Computed values

180° domain wall on (100) in polar orthorhombic (Pca21) ZrO2, with the tetragonal pattern reversed and the polar layers in register, at -2% biaxial strain across the polar axis | HSE06 on r²SCAN+rVV10 geometries (remark: not checked against measurements) | domain wall energy density 189.3 mJ/m² | domain-wall propagation barrier for one step of the whole wall, O crossing the cation plane 37.7 mJ/m²